NbTiV2Si4 [Pmmm] by PET-MAD-S 1.6 (machine-learned potential) → bulk modulus 146 GPa
spinel Mg2VO4 by MACE-MPA-0 (machine-learned potential) → bulk modulus 156 GPa
AlInN2 [P4/mmm] by GGA-PBEsol → bulk modulus 212 GPa
fcc platinum by GGA-PBE → bulk modulus 250 GPa; vs experiment: bulk modulus = 278.3 GPa (300 K)